crystal, symmetry, method, result
osmium niobium oxide (OsNbO4), P21/c, r²SCAN, E_f -1.96 eV atom⁻¹
bismuth nickel sulfide (Bi2Ni2S5), P21/m, r2SCAN+rVV10, E_f -0.40 eV atom⁻¹
thorium manganese antimonide (ThMn4Sb12), Im-3, r²SCAN, volume 25.6 Å^3/atom
rhodium palladium aluminum silicide (Rh2PdAlSi2), P212121, r²SCAN, magnetization M 0.00 μB per atom
calcium titanium rhenium oxide (Ca8Ti5Re3O24), P-1, r2SCAN+U, "E(trial's own order) − E(lowest order found, collinear or not) 7.4 meV per magnetic atom; energy gain of noncollinear order at fixed geometry 7.5 meV per magnetic atom; noncollinear (NCL) energy gain ΔE vs. the lowest collinear (CL) state 7.4 meV per magnetic atom; energy gain of noncoplanar order over the lowest coplanar or collinear state 0.0 meV per magnetic atom; stabilisation of the most favourable collinear or non-collinear magnetic structure with respect to FM 72 meV per magnetic atom"
lanthanum titanium oxide (La3TiO6), P-1, r2SCAN+U, E_f -3.62 eV atom⁻¹
Ca8As5S, I-4, r2SCAN+rVV10, magnetization M 0.00 μB per atom
lead mercury fluoride (PbHg2F6), P321, HSE06, calculated band gap E_g 2.93 eV
Ti3Co2NiCuIn, Pmm2, r²SCAN, density 7.39 g/cm^3; decomposition energy (negative if stable) 77 meV/atom; cohesive energy of the solid 4.58 eV atom⁻¹; DOS at the Fermi level 0.64 per eV per atom
AuSb4P5, P1, r2SCAN+rVV10, magnetization M 0.00 μB per atom
vanadium nickel antimonide (VNiSb), P63/mmc, r²SCAN, largest local moment 2.14 Bohr magnetons; saturation magnetisation μ_0M_s 0.00 T; spin polarization ratio at the Fermi energy (absolute value) 0.00 %; magnetic energy difference ΔE = E_other − E_FM (lowest-energy other order) -161 meV per magnetic atom
Co2PdS4, Imma, r²SCAN, volume 16.0 Å^3/atom
rubidium tungsten sulfide (Rb4WS5), P21/m, HSE06, calculated band gap E_g 1.43 eV
V2OS3, C2/m, r2SCAN+rVV10, volume 16.1 Å^3/atom
LaAu2InO4, P-3, r²SCAN, magnetization M 0.00 μB per atom
Fr2SbH, Pnma, r2SCAN+rVV10, volume 41.1 Å^3/atom